First-principles data

[r2SCAN meta-GGA] B8SbAs5P2 (Pm, no. 6), (023) slab: surface energy = 1.3 J/m^2
[r2SCAN meta-GGA] DyHf15C16 (Im-3m): ΔHf = -1.0 eV per atom
[r2SCAN meta-GGA] Zr3TeO8 (P1, no. 1), (-111) slab: surface energy = 0.9 J/m^2
[r2SCAN meta-GGA] NaLi2Sc4W5Co2 (P4/mmm, no. 123) (remark: the magnetic order is undecided): largest atom-resolved magnetic moment = 1.25 Bohr magnetons, magnetization = 0.02 T, unsigned degree of spin polarisation at EF = 0.00 %
[r2SCAN meta-GGA] orthorhombic barium disilicate, (100) slab: ionization potential = 5.0 eV
[r2SCAN meta-GGA] EuYRh6B4 (Pmmm) (remark: the magnetic order is undecided): net magnetization = 0.0 μ_B/atom
[r2SCAN meta-GGA] Nd2IrAg (P2_1/m, no. 11): atomic volume = 25 Å^3/atom
[r2SCAN+D4] PtGaGeSe6 (Cm, no. 8): B0 = 49 GPa
[r2SCAN+rVV10] RaTiO3 (R3m, no. 160): signed distance to the hull of all other phases (positive above) = -34 meV atom⁻¹
[r2SCAN+rVV10] Li2Cu4Cd4ZnIn4GeSe16 (Pmm2, no. 25): atomic volume = 25 Å^3/atom
[r2SCAN+D4] Ta9S (P4/nmm, no. 129): B0 = 126 GPa
[DD-r2SCANH with spin-orbit coupling] potassium molybdate (Fd-3m, no. 227): computed band gap = 8.3 eV
[DFT-LDA] Nb3WCrSiB2 (Fmm2, no. 42): ΔHf = -0.6 eV per atom
[r2SCAN meta-GGA] Ba4TiO6 (I4/mmm): B0 = 96 GPa
[r2SCAN meta-GGA] Sc2Hf3Ge4 (Pnma, no. 62), (011) slab: surface energy = 1.6 J/m^2
[r2SCAN meta-GGA] Ba4As2Se (I-42d, no. 122): modulus of rigidity = 19 GPa, tensile modulus = 48 GPa